First-principles data

According to r²SCAN, a (010) slab of ScBiSe3 (P21/m) (film thickness 7.9 Å) has an electron affinity of 4.2 eV.

At the r²SCAN level, a (10-10) slab of Pb3SnS4 (R-3m) (film thickness 6.0 Å) shows a calculated smallest direct gap of 0.246 eV.

At the GGA-PBEsol level, Ca2VO4 (Pbam) shows an elastic Debye temperature of 642.7 K.

According to GGA-PBEsol, a neutral La interstitial in La2Pt3AuSi4 (P-4m2) (30-atom cell) has a density of states within about 0.4 eV of the Fermi level of 0.361 states/eV per atom.

According to SevenNet-l3i5 (machine-learned potential), the point defect Sb_N in Ga4NPAs2 (Pmm2) (1 out of 4) has a substitution energy of -0.2 eV.

At the PBEsol+DMFT level, Sr2Cu3NiAs4 (P-4m2) shows a largest lasting moment of a d shell in the paramagnet of 0.198 μB and a largest instantaneous moment of a d shell of 0.986 μB.

At the MACE-MPA-0 (machine-learned potential) level, TaNb4Mn5 (P4/mmm) shows a volume of 14 Å³ per atom.

According to GGA-PBEsol, stannite Ag2CdGeSe4 (I-42m) (remark: without LO-TO splitting) has a highest zone-center phonon of 261 cm⁻¹.

According to r2SCAN+SOC, I substituting for Te (next to 3 Ge and 3 Sc) in a sheet of ScGeTe3 (1 in 12) has a density of states within about 0.4 eV of the Fermi level of 0.387 states/eV per atom.

According to HISS, a (100) slab of SrNbO3 (Pnma) (film thickness 5.7 Å) (remark: doubtful) has a density of states within about 0.2 eV of the Fermi level of 0.316 states/eV per atom.

According to GGA-PBEsol, the (001) surface of In6GaSn2 (C2/m) (10.1 Å film) has a surface energy of 0.5 J/m².

At the GGA-PBEsol level, Ba8Zn3HgO12 (P1) shows an electron effective mass of 0.57 electron masses.